| Compound | Space group | System | Functional | Remark | Calculated occupied-unoccupied gap [eV] |
|---|---|---|---|---|---|
| In2GaAlSb4 | Pmm2 | Pb substituting for In, 1 in 8 | DFT (PBEsol) | - | 0.000 |
| Pt2GeCO2 | Pc | F substituting for O (3-fold site), 1 in 8 | DFT (PBE) | - | 0.000 |
| titanium trisulfide | P2$_1$/m | neutral Ti-site vacancy, 32-atom supercell at -1% (001) epitaxial strain | WC | - | 0.000 |
| InGaSeTe | P-6m2 | at a (0001) biaxial strain of -0.5%, indices referred to the ordered structure's axes | PBE+D3(BJ) | - | 0.000 |
| LaY2N3 | P-3m1 | S substituting for N (next to 3 La and 3 Y), 1 in 12 | DFT (PBEsol) | - | 0.000 |
| InGa$_2$Al$_2$As$_5$ | Cm | neutral Ga-site vacancy (site 2 of 2), 30-atom supercell | PBEsol+D3(BJ) | doubtful: the moment doesn't fit the electron count, so bands are partly filled on this k-mesh | 0.000 |
| shandite Co$_3$Sn$_2$S$_2$ | - | neutral Co antisite on the Sn site (6-fold site), 28-atom supercell | DFT (PBE) | doubtful: the moment doesn't fit the electron count, so bands are partly filled on this k-mesh | 0.000 |
| CsCl-type IrGa | - | substitutional Fe impurity at the Ir site, 1-in-16 replacement | DFT (r2SCAN) | doubtful: the moment doesn't fit the electron count, so bands are partly filled on this k-mesh | 0.000 |
| SnSSe | P3m1 | substitutional Nb impurity at the Sn site (site 2 of 2), dopant: Nb, 25% | DFT (LDA) | - | 0.000 |
| Ga$_6$P$_5$As | P3m1 | neutral As interstitial, 36-atom supercell | DFT (PBEsol) | - | 0.000 |
| WCrSe$_4$ | P-6m2 | substitutional Bi impurity at the Se site (next to 3 W), 1-in-16 replacement | rev-vdW-DF2 | doubtful: the moment doesn't fit the electron count, so bands are partly filled on this k-mesh | 0.000 |
| GaAlN$_2$ | Cm | neutral Ga antisite on the Al site (site 1 of 3), 24-atom supercell | HSE06@PBE | - | 4.180 |
| Bi4S3Te3 | Cm | neutral Bi-on-Te antisite (site 1 of 3), 30-atom cell | DFT (LDA) | - | 0.000 |
| Sc$_2$Y$_2$AlN$_5$ | R3m | - | DFT (PBEsol) | - | 0.060 |
| Y$_2$ScInN$_4$ | R3m | neutral In interstitial, 32-atom supercell | DFT (LDA) | - | 0.000 |
| Mo$_4$Se$_5$S$_3$ | Cm | substitutional P impurity at the Se site (site 2 of 5), dopant: P, 20% | GFN1-xTB (tight binding) | - | 0.000 |
| GeSb$_2$Se$_4$ | - | freestanding sheet | DFT (PBEsol) | - | 0.025 |
| In$_4$P$_2$AsSb | R3m | - | DFT (PBE) | - | 0.000 |
| In$_3$Al$_2$As$_3$Sb$_2$ | Cm | - | PBE+D3(BJ) | - | 0.000 |
| In$_2$Ga$_2$STe$_3$ | P3m1 | - | rev-vdW-DF2 | - | 0.170 |
| SnTiS$_4$ | P-3m1 | substitutional vanadium impurity at the Ti site, 1-in-4 replacement | HSEsol | doubtful: the step to a band edge, which was taken from another method's bands, may not hold here | 0.041 |
| In3Al2As5 | R3m | neutral Al vacancy (site 2 of 2), 40-atom cell | DFT (LDA) | - | 0.000 |
| RuSbAs | Pmn21 | Mn substituting for Ru, under -1% of biaxial strain in the (010) plane (on the ordered crystal's own axes), 12.5% Mn | mBJ | - | 0.124 |
| In$_4$PAs$_2$Sb | P3m1 | - | rev-vdW-DF2 | - | 0.000 |